Computed values

Na2TlBi intermetallic (Fm-3m) was studied in HSE, where its calculated band gap equals 0.34 eV.

Within DFT-LDA, Li2YF5 (lithium yttrium fluoride) (Pmmn) is found to have a calculated band gap of 7.59 eV.

Cs3 O6 Te2 Tl1 (P3) was studied in r²SCAN, where its calculated band gap equals 3.44 eV.

Within HSE, Au1 Na3 Po2 (R-3c) is found to have a calculated band gap of 1.85 eV.

Cs2 O3 P1 (C2/m) was studied in r²SCAN, where its calculated band gap equals 4.31 eV.

Within DD-r2SCANH with spin-orbit coupling, RbTlSe (rubidium thallium selenide) (P21/m) is found to have a calculated band gap of 2.37 eV.

Within r²SCAN, CaP5 (calcium phosphide) (P21/m) is found to have a calculated band gap of 0.00 eV.

Li2VO3 (Fddd) was studied in r2SCAN+U, where its calculated band gap equals 1.47 eV.

Within HSE, RbY2CuS4 (rubidium yttrium copper sulfide) (Cmcm) is found to have a calculated band gap of 1.93 eV.

Cs1 H1 O1 (Cmc21) was studied in HSE, where its calculated band gap equals 5.43 eV.

Within HSE, Li2WO4(II) is found to have a calculated band gap of 5.69 eV. As measured, Li2WO4 (R-3) has an optical gap of 3.5 eV (indirect allowed Tauc fit, UV-Vis Kubelka-Munk Tauc plot).

SrCdSn2O6 (strontium cadmium tin oxide) (R3) was studied in HSE, where its calculated band gap equals 2.94 eV.

Within r²SCAN, CsAg2Bi intermetallic (R-3m) is found to have a calculated band gap of 0.00 eV.

sulvanite Cu3NbS4 (P-43m) was studied in r²SCAN, where its calculated band gap equals 1.83 eV.

CsI3Cl2 (Amm2) was studied in r2SCAN+rVV10, where its calculated band gap equals 1.88 eV.

Within r2SCAN+rVV10, ordered Sn0.5Ge0.5Te (R3m) is found to have a calculated band gap of 0.26 eV.